DFT results

DFT-PBE run on titanium tungsten oxide (TiWO₅) (Amm2) finished: atomic volume = 13.3 A^3/atom
DFT-PBE run on magnesium mercury sulfide (MgHg₅S₆) (Cm) finished: atomic volume = 26.2 A^3/atom
DFT (LDA) run on MgSnO2 (P4mm), at 4 GPa finished: atomic volume = 14.7 A^3/atom
DFT (LDA) run on In4TeSe2S (P3m1) finished: atomic volume = 28.6 A^3/atom